{"formula": "tetragonal In2Sr3O6", "sg": "No. 139", "case": "(001) biaxial strain, ε = +1.5%", "xc": "MACE-MPA-0 (machine-learned potential)", "strain energy [meV/atom]": 4.506, "average in-plane stress (tensile positive) [GPa]": 2.870}
{"formula": "C18H16Cl2N4Pd", "sg": "P-1", "xc": "rVV10", "remark": "doubtful", "electron band mass [m_e]": 8.05}
{"formula": "rhombohedral Al5Ni2Co2Pt", "sg": "No. 160", "xc": "HSEsol", "theoretical bandgap energy [eV]": 0.00}
{"formula": "monoclinic SrP3", "sg": "No. 12", "xc": "mBJ", "50th-percentile optical transition energy [eV]": 4.609}
{"formula": "trigonal Bi2Zn", "sg": "No. 164", "xc": "PBEsol+D3", "average Fermi velocity [10⁵ m/s]": 8.028}
{"formula": "orthorhombic Ni7CoB4", "sg": "No. 38", "xc": "PET-OMat-S (machine-learned potential)", "E_f [eV atom⁻¹]": -0.27}
{"formula": "V2Ta2Mo3", "sg": "C2/m", "xc": "r2SCAN meta-GGA", "calculated density [g/cm^3]": 11.38, "average distance from each atom to its closest neighbor [Å]": 2.676, "lattice parameter a [Å]": 9.521, "unit-cell edge length b [Å]": 4.399, "c [Å]": 5.278, "angle between the a and c axes of the conventional cell [degrees]": 97.16}
{"formula": "cubic MgCoMn2", "sg": "No. 216", "xc": "r2SCAN+rVV10", "remark": "not the ground state; doubtful: it includes the strain energy of another functional's geometry", "E_f [eV atom⁻¹]": 0.16}
{"formula": "hexagonal Cu4Hf3SiGe", "sg": "No. 174", "xc": "SCAN", "remark": "doubtful: it includes the strain energy of another functional's geometry", "E_f [eV atom⁻¹]": -0.51}
{"formula": "orthorhombic Pd2Ni2Pt4Zn", "sg": "No. 44", "xc": "TM", "remark": "doubtful: it includes the strain energy of another functional's geometry", "E_f [eV atom⁻¹]": -0.15}
{"formula": "MnCu5Sb", "sg": "P4/mmm", "xc": "DFT-LDA", "magnetization M [μB/atom]": 0.56}
{"formula": "rhombohedral Ga5P2AsSb2", "sg": "No. 160", "xc": "PET-MAD-S 1.6 (machine-learned potential)", "G_Hill [GPa]": 37.86, "E_Hill [GPa]": 94.22, "elastic modulus C11 [GPa]": 115.5, "elastic modulus C12 [GPa]": 34.96, "elastic modulus C13 [GPa]": 29.96, "elastic modulus C33 [GPa]": 132.2}
{"formula": "orthorhombic MoW2Ta3", "sg": "No. 65", "case": "(100) biaxial strain, ε = +1%", "xc": "r2SCAN meta-GGA", "remark": "doubtful", "strain energy [meV/atom]": 2.470}
{"formula": "tetragonal Ru4YSi6", "sg": "No. 121", "xc": "rSCAN", "remark": "doubtful: it includes the strain energy of another functional's geometry", "E_f [eV atom⁻¹]": -0.56}
{"formula": "rhombohedral Sn2SiGe2", "sg": "No. 160", "xc": "r2SCAN meta-GGA", "cell volume per atom [Å³/atom]": 27.0}
{"formula": "hexagonal In2W2C", "sg": "No. 194", "xc": "DFT (PBEsol)", "cell volume per atom [Å³/atom]": 16.4}
{"formula": "trigonal Sn3Pb3S2Se4", "sg": "No. 164", "xc": "HSE06 hybrid DFT", "remark": "doubtful: the gap is so narrow that the bands may be inverted", "electron band mass [m_e]": 0.11}
{"formula": "cubic AgNi4Se8", "sg": "No. 216", "case": "+2.4% uniaxial deformation along [111], cell otherwise fixed", "xc": "PET-OMAD-S (machine-learned potential)", "strain energy [meV/atom]": 3.245, "axial stress under uniaxial loading (tensile positive) [GPa]": 2.169}
{"formula": "cubic Cu4CoNb", "sg": "No. 216", "xc": "BEEF-vdW", "remark": "doubtful: the average over energy may be far from the value at the Fermi level itself, and can even change the other way", "density of states within about 0.2 eV of the Fermi energy [states/eV per atom]": 0.397}
{"formula": "trigonal SnZrSe2Te2", "sg": "No. 164", "case": "(0001) biaxial strain, ε = +3%", "xc": "r2SCAN+D3(BJ)", "cell volume per atom [Å³/atom]": 30.4}
{"formula": "tetragonal Ga4InAuSe8", "sg": "No. 111", "xc": "HSE06 hybrid DFT", "remark": "doubtful: it includes the strain energy of another functional's geometry", "E_f [eV atom⁻¹]": -0.60}
{"formula": "orthorhombic RuIr3O8", "sg": "No. 71", "case": "+2% strain applied along the [100] axis", "xc": "DFT (PBEsol)", "density of states within about 0.4 eV of the Fermi energy [states/eV per atom]": 0.467, "strain energy [meV/atom]": 6.618, "axial stress under uniaxial loading (tensile positive) [GPa]": 10.26}
{"formula": "tetragonal In3NiMn2", "sg": "No. 123", "xc": "DFT-LDA", "density of states within about 0.2 eV of the Fermi energy [states/eV per atom]": 0.663, "spin polarization near the Fermi level [%]": -7.14, "max. atomic spin moment ms [μB]": 2.740}
{"formula": "orthorhombic MgPb3S4", "sg": "No. 65", "xc": "r2SCAN meta-GGA", "remark": "doubtful: two programs disagree under PBEsol", "absorption index k at 589 nm": 0.396}